Calculations on RhVS4 in P-3m1 with r2SCAN+rVV10 (remark: the magnetic order is undecided) yield a magnetization M of 0.1 μB per atom. With r2SCAN+rVV10, we obtain for ZnGe2P2 in P-4 a magnetization M of 0.0 μB per atom. Calculations on YIn3O6 in Pcca with DFT (r2SCAN) yield a magnetization M of 0.0 μB per atom. Calculations on CaPtGa2O5 in C2/m with DFT (r2SCAN) yield a magnetization M of 0.0 μB per atom. With hybrid DFT (HSE06), we obtain for Na2Cu3O4 in C2/m a magnetization M of 0.0 μB per atom. With r2SCAN+U, we obtain for CuCoSc2O5 in P3m1 (remark: the magnetic order is undecided) a magnetization M of 0.0 μB per atom. With r2SCAN+rVV10, we obtain for RbCl in Pm-3m a magnetization M of 0.0 μB per atom. Calculations on Pb2PoS in R-3m with DFT (r2SCAN) yield a magnetization M of 0.0 μB per atom. With DFT (r2SCAN), we obtain for Fe7Ni2Al in P4/mmm (remark: the magnetic order is undecided) a magnetization M of 0.0 μB per atom. Calculations on CaNiAu5As3 in Pca21 with DFT (r2SCAN) yield a magnetization M of 0.0 μB per atom. With DFT (r2SCAN), we obtain for InSi6 in Cmmm a magnetization M of 0.0 μB per atom. With DFT (r2SCAN), we obtain for MnZnAl2 in P4/mmm a magnetization M of 0.8 μB per atom. With DFT (r2SCAN), we obtain for RbSrNbO4 in P2_12_12_1 a magnetization M of 0.0 μB per atom. With DFT (r2SCAN), we obtain for Ti2SiN4 in P-42m a magnetization M of 0.0 μB per atom. With DFT-PBEsol, we obtain for SrAu5Al2As in R3m a magnetization M of 0.0 μB per atom. With HSE06+D3, we obtain for Rh(CO2)(CO3) in P3 a magnetization M of 0.0 μB per atom.